DFT results

(110)-oriented NiZnAl₄ surface [I4₁/amd, No. 141], d_slab = 10.2 Å by HSE06 hybrid DFT => computed band gap 0.00 eV